{"compound": "an isolated pair of neutral V and Ga atoms", "system": "lowest electronic state found, relative to the separate atoms", "method": "scalar-relativistic CCSD(T)", "remark": "not checked against measurements", "interaction potential at an internuclear distance of 0.6 Å [eV]": 641.2, "interaction potential at an internuclear distance of 0.7 Å [eV]": 374.5, "interaction potential at an internuclear distance of 0.8 Å [eV]": 233.3, "interaction potential at an internuclear distance of 0.9 Å [eV]": 149.8, "interaction potential at an internuclear distance of 1 Å [eV]": 95.88, "interaction potential at an internuclear distance of 1.1 Å [eV]": 61.13}
{"compound": "indium zinc oxide (amorphous, 1 In per 1 Zn)", "system": "O atom (bonded to 3 In and 1 Zn; 3.85 Å from the defect) at interstitial H (charge +1; as a hydroxyl; nearest metals In at 2.6 Å, Zn at 2.6 Å, In at 2.7 Å, In at 2.9 Å and In at 3.0 Å)", "method": "r2SCAN meta-GGA", "remark": "not checked against measurements; a learned potential made the glass; includes a lasting rearrangement of the glass; without the cell's charged background, about 0.2 eV higher per unit of positive charge; with the core hole its sign may differ", "initial-state chemical shift of the O 1s binding energy from its mean in the defect-free film [eV]": 0.20, "O 1s binding energy shift without final-state effects, relative to the same atom in the absence of the defect [eV]": -0.08}
{"compound": "Cu(100) (clean surface)", "system": "ordered monolayer of the phosphonic acid C6H7O3P (R-PO(OH)2 → RPO3* + H2, R = phenyl), 2-molecule cell, 4.51 molecules/nm²", "method": "rev-vdW-DF2", "remark": "this kind of calculation missed its lab check; such tilts were far too large", "avg. tail tilt vs. surface normal [deg]": 12}
{"compound": "single gas-phase pair of neutral H and K atoms", "system": "lowest state identified, atoms colliding head-on, vs. initial relative kinetic energy", "method": "scalar-relativistic CCSD(T)", "remark": "not checked against measurements", "internuclear separation at closest approach for E = 1 eV [Å]": 1.419, "internuclear separation at closest approach for E = 3 eV [Å]": 1.258, "internuclear separation at closest approach for E = 10 eV [Å]": 0.960, "internuclear separation at closest approach for E = 30 eV [Å]": 0.676, "internuclear separation at closest approach for E = 100 eV [Å]": 0.443, "internuclear separation at closest approach for E = 1000 eV [Å]": 0.1303}
{"compound": "H2 adsorbed on AlN(0001), with NH2 on three in four of the top Al atoms and NH3 on the rest", "system": "coverage 1.00 per nm², intact", "method": "RPBE-D3//r²SCAN+rVV10", "remark": "not checked against measurements; the slab has an unscreened polarization field", "adsorption energy, defined as E(adsorbate/surface) − E(surface) − E(free adsorbate) [eV]": -0.08}
{"compound": "Ga vacancy near the interface of Al2O3 on GaN(0001)", "system": "6.1 Å inside GaN from its Ga-polar (0001) interface with Al2O3 (interface 1), bonded to 4 N", "method": "HISS", "remark": "one site in one model; a broken-symmetry spin state; the same calculation in HSE06 missed its lab check", "defect effective U parameter centered on charge state 0 [eV]": 0.23}
{"compound": "alpha-quartz SiO2", "space_group": "No. 154", "system": "nearest-neighbor H_i–As_Si pair, charge +1, spin 1/2, about C1 symmetry, nucleus: O with 2 Si at 1.60 to 1.61 Å, 4.13 Å from the atom with the most spin", "method": "r²SCAN on HSE06 geometries", "remark": "this charge is never the stable one", "¹⁷O quadrupole coupling constant [MHz]": -4.89, "site spin magnetisation (Voronoi-cell integration) [electrons]": 0.016}
{"compound": "gaseous HfCl3(NEt2)", "system": "name: trichloro(diethylamido)hafnium", "method": "ωB97M-V//ωB97X-D3(BJ)", "N 2p contribution to the hole orbital after ionisation without geometry relaxation [%]": 63, "C 2p contribution to the hole orbital after ionisation without geometry relaxation [%]": 10, "H 1s contribution to the hole orbital after ionisation without geometry relaxation [%]": 9, "Hf 5d contribution to the hole orbital after ionisation without geometry relaxation [%]": 9, "Cl 3p contribution to the hole orbital after ionisation without geometry relaxation [%]": 6, "root-mean-square radius of the orbital emptied on vertical ionisation [Å]": 1.7}
{"compound": "a-InGaZnO (In:Ga:Zn = 1:3:2)", "system": "Ga atom (neighbours O at 1.89, 1.90, 1.98 and 2.08 Å; H at 1.83 Å; nearest metal Zn at 2.87 Å; 1.76 Å from the defect) at an O vacancy holding one H (charge -1; as H on metal; the missing O was bonded to 2 In and 1 Ga; nearest metals Ga at 1.8 Å, In at 1.8 Å, In at 2.0 Å, Ga at 3.2 Å and Ga at 3.2 Å)", "method": "r²SCAN ΔSCF", "remark": "not checked against measurements; a learned potential made the glass; it may ionize in a larger cell; metals trap two of the electrons, and in HSE06 such forms are almost never as stable as charge +1; without the cell's charged background, about 0.2 eV higher per unit of positive charge", "Ga 2p core-level binding energy shift relative to the Ga average in the defect-free film [eV]": -0.01}
{"compound": "antipolar orthorhombic ZrO2 (Pbca) with 3.12 cat.% La, 3.12 cat.% Al and charge-compensating oxygen vacancies (1.56% of O sites)", "system": "zero stress, one Zr30LaAlO63 special quasirandom structure (SQS)", "method": "DFT (PBEsol)", "remark": "not checked against measurements", "smallest pseudocubic lattice constant [Å]": 5.023, "b_pc (a_pc ≤ b_pc ≤ c_pc) [Å]": 5.079, "longest pseudocubic lattice parameter [Å]": 5.241}
{"compound": "amorphous Ga-Zn oxide (Ga:Zn = 2:1)", "system": "H on metal at interstitial H (charge -1)", "method": "HSE06 on r²SCAN geometries", "remark": "such values missed their lab check, which had only other elements; a learned potential made the glass; most sites include a lasting rearrangement of the glass; most sites probably have a lower form", "mean abs(C_Q) for ²H over 6 sites [MHz]": 0.069, "smallest absolute ²H quadrupole coupling constant C_Q among 6 sites [MHz]": 0.049, "unsigned quadrupolar coupling C_Q of the ²H nucleus, greatest value among 6 sites [MHz]": 0.088, "1σ spread in the magnitude of C_Q(²H) across 6 sites [MHz]": 0.016}
{"compound": "MnS + S channel of gas-phase MnS2 dissociation", "method": "CCSD(T)//ωB97X-D3(BJ)", "remark": "not checked against measurements", "BDE(0 K) [eV]": 2.82}
{"compound": "ZnO", "space_group": "No. 186", "system": "Cu substituting for Zn at an IDB*-type inversion domain boundary on (10-10), in the q = -1 charge state", "method": "HSE06 on r²SCAN geometries", "remark": "not checked against measurements; the charge may not stay on the guest", "ΔE_seg (site adjacent to the fault plane, nearest position, negative = segregation favored) [eV]": -0.335}
{"compound": "Si", "system": "nearest-neighbor Cr_i–B_Si pair, charge +1, spin 2, about Cs symmetry, nucleus: Si with 1 B at 2.19 Å, 3 Si at 2.38 to 2.45 Å and 1 Cr at 2.61 Å, 2.61 Å from the atom with the most spin", "method": "PBEsol on HSE06 geometries", "remark": "the isotropic part lacks core polarization", "isotropic part of the ²⁹Si hyperfine tensor [MHz]": 2.16, "²⁹Si anisotropic hyperfine parameter b (with A∥ = a + 2b) [MHz]": -1.93}
{"compound": "loss of one Cl atom from adsorbed Al(CH3)Cl to the Al/Co-terminated CoAl(110) surface, leaving Al(CH3)* and Cl*", "method": "optB88-vdW//rev-vdW-DF2", "remark": "this method puts whole depositions too far uphill", "surface reaction energy ΔE, each adsorbate in its own cell [eV]": -0.24}
{"compound": "Rh3Te4", "space_group": "No. 12", "system": "r2SCAN-optimized geometry with lattice parameters b < c < a", "method": "r²SCAN + Boltzmann transport with a constant mean free path", "remark": "this method missed its lab check; a component's sign depends on the scattering that is assumed", "directionally averaged low-field Hall coefficient R_0 at T = 295 K [×10⁻¹⁰ m³/C]": 3.87}